Calculated properties

crystal; space group; case; functional; magnetic moment [μ_B/atom]
monoclinic manganese chloride (MnCl2); C2/m; uniaxially strained by +2% along [100]; rev-vdW-DF2; 0.0
tetragonal MoCoZn2; P4/mmm; +6.75% shear deformation between [001] and [110]; DFT (PBE); 0.4